Computed values

Within PBEsol ΔSCF on r2SCAN+rVV10 geometries, a surface Zr atom (bonded to 5 O, and to F of the adsorbate; 1.0 Å below the adsorbate-free surface's top heavy atom) beside the adsorbed product of the step WF5* → WF4* + F* (earlier: WF6 dissociates at its bond to F) on bare monoclinic ZrO2(-111) (coverage 0.75 per nm²) (remark: its lab check passed, but had no case like this; its calibration, in a metal, may not carry over; the product may have lower forms; less sure for a transition metal in a compound) is found to have a binding energy Eb of the zirconium 3d5/2 level with respect to the vacuum level of the surface without adsorbates (calibrated to one measured line) of 186.87 eV.